First-principles data

1. Li2HfWO6 (R3, no. 146), constrained to the Li2TiWO6 lattice: vdW-DF-cx (remark: doubtful) electron effective mass 1.69 m₀
2. CsKMgS2 (P-4m2): DFT (PBEsol) electron effective mass 0.41 m₀
3. MgInAlO4 (R3m): DFT (PBEsol) electron effective mass 0.29 m₀
4. CaMg2As2 (P-3m1, no. 164): DFT (PBEsol) electron effective mass 0.36 m₀
5. HfZrTi2O8 (C2/m, no. 12), +1% equibiaxial strain in (100): DFT (PBEsol) (remark: doubtful) electron effective mass 0.96 m₀
6. BaAl2ZrO6 (P21/m, no. 11): DFT (PBEsol) electron effective mass 0.66 m₀
7. ScInN2 (C2/m, no. 12), uniaxially strained by +0.8% along [001]: DFT (PBE) (remark: doubtful: the differences between the cells may be largely numerical noise or rounding) electron effective mass 0.16 m₀
8. smithsonite (zinc carbonate), +0.8% equibiaxial strain in (0001): r2SCAN meta-GGA electron effective mass 0.67 m₀